Simulation summary

formula & symmetry & case & functional & remark & binding energy to the dislocation (positive if they attract, Fermi level 0.59 eV above the valence band) [eV] & binding energy to the dislocation (positive if they attract, Fermi level 2.27 eV above the valence band) [eV] \\
\hline
SiC & P63mc & Sn on Si's site at the Si core of the Frank partial of vacancy type, 4H polytype, Burgers vector 1/4[0001], line along ⟨11-20⟩, fault plane (0001), lowest core structure found, one defect per 12.3 Å of line & HSE06 on r2SCAN geometries & the same calculation in r2SCAN missed its lab check in Si & 1.93 & 1.36 \\